DFT results

According to ωB97M-V//ωB97X-D3(BJ), gaseous Mo(CO)(N2) (name: carbonyl(dinitrogen)molybdenum) (remark: the singlet is spin-contaminated, so the true gap may differ much; a ground state's spin is unsure) has an electronic energy of the singlet state with respect to the quintet state of 0.42 eV. At the DD-PBE0 level, chlorine substituting for oxygen in amorphous InGaZnO4 (at an O site originally bonded to Ga at 1.93 Å, Zn at 1.95 Å, Ga at 1.97 Å, Fermi level at the conduction band minimum, against ½Cl2 and ½O2) (remark: a learned potential made the glass; not checked against measurements; one site in one model; includes a lasting rearrangement of the glass) shows an E^f (q = -1) of 2.41 eV. At the RPBE//rev-vdW-DF2 level, the reaction Ru(C2H5)Cp(CO)2* → Ru(C2H5)Cp(CO)* + CO* on Ru(0001) precovered with 1.9 (Cp) per nm² (1.59 nm² cell) shows an energy of the activated complex relative to the reactant in the gas phase of 0.19 eV and a transition-state destabilisation relative to the clean surface, both energies referenced to the gas (positive = less stable) of 0.48 eV. At the r²SCAN level, the bcc-Mo(110)/B1-TiN(001)/bcc-Mo(110) trilayer with 2 atomic layers of TiN (bottom-up layer order, 7:5:7 surface meshes in the common cell, largest strain 2.6%, in-plane misorientation of close-packed rows 9° between layers 1 and 2 and 9° between layers 2 and 3) (remark: an idealized interface) shows a TiN/upper Mo interfacial interlayer spacing of 2.14 Å, a shortest N–Mo interatomic distance at the upper Mo/TiN interface of 2.10 Å and a shortest Ti–Mo interatomic distance at the upper Mo/TiN interface of 2.53 Å. At the r2SCAN-D4/SMD//B3LYP-D4 with 12 explicit outer waters level, the aqueous equilibrium [Cu(C3H4N2)(H2O)2]⁺ + C3H4N2 ⇌ [Cu(C3H4N2)2]⁺ + 2 H2O (ligand, in any protonation state: imidazole) (remark: the same calculation in ωB97M-V/SMD missed its lab check; the method's mean absolute error on like measurements is 1.9 log units; a structure keeps a stray imaginary mode) shows a log10 K_assoc at T = 25 °C of 5.6. According to RPBE//rev-vdW-DF2, the reaction [ScBr3]2(g) → 2 ScBr3(s) (remark: this method missed its lab check, putting depositions too far uphill) has a reaction energy (electronic) of -0.47 eV, a Gibbs free energy change at 200 °C for gaseous reactants and products each at 1 bar of 0.73 eV, a Gibbs free energy change at 300 °C for gaseous reactants and products each at 1 bar of 0.97 eV and a Gibbs free energy change at 400 °C for gaseous reactants and products each at 1 bar of 1.20 eV. At the r2SCAN on HSE06 geometries level, a sulfur-on-nitrogen substitution in β-silicon nitride (space group P63/m) (charge -2, spin 1/2, on the N site with 3 Si at a mean 1.74 Å, about C1 symmetry, nucleus: Si with 3 N at 1.77 to 1.85 Å and 1 Si at 2.44 Å, 3.03 Å from the atom with the most spin) (remark: this charge is never the stable one; the isotropic part lacks core polarization) shows a ²⁹Si isotropic hyperfine coupling constant of -17.0 MHz and an axial component b of the ²⁹Si hyperfine tensor (A∥ = a + 2b) of -12.3 MHz. According to optB88-vdW//rev-vdW-DF2, adsorbed CH3OH on Ir(111) (remark: the same calculation in rev-vdW-DF2 missed its lab check on binding energies) has a ΔG_ads (harmonic approximation, 200 °C, 10 Pa) of 0.49 eV, a ΔG_ads (harmonic approximation, 300 °C, 10 Pa) of 0.73 eV and a ΔG_ads (harmonic approximation, 400 °C, 10 Pa) of 0.96 eV.